Formula & Space group & System & Method & Remark & Mean in-plane tensile surface stress [N/m] \\
\hline
PrTeCl(111) surface & P4/nmm, tetragonal & Pr termination above Te & r2SCAN+rVV10 & 4f levels left out & 0.6 \\
CaIr$_2$O$_6$(100) surface & Pnma, orthorhombic & 2 O termination above O & r2SCAN & - & 0.4 \\
Zr3Co & Cmcm & (010) surface, ending in Zr over 2 Zr & r2SCAN & - & 0.1 \\
AgCu2PSe4 & I-42m & (001) surface, ending in half a plane of Cu over 2 Se & r2SCAN & - & 0.2 \\
Zr$_5$Te$_4$(110) surface & I4/m, tetragonal & Te termination above Zr & r2SCAN & - & -0.6 \\
Pb$_2$(SO$_4$)F$_2$(20$\bar{1}$) surface & C2/c, monoclinic & O$_2$F termination above Pb & r2SCAN & - & 0.7 \\
BiGeTe$_3$(10$\bar{1}$2) surface & P$\bar{3}$1m, trigonal & Te termination above Te, BiGe, Te and Te & r2SCAN+rVV10 & - & 0.2 \\
Ca$_3$AuAl$_3$Si$_2$(10$\bar{1}$0) surface & P$\bar{6}$2m, hexagonal & Ca termination above Si & r2SCAN & - & 0.9 \\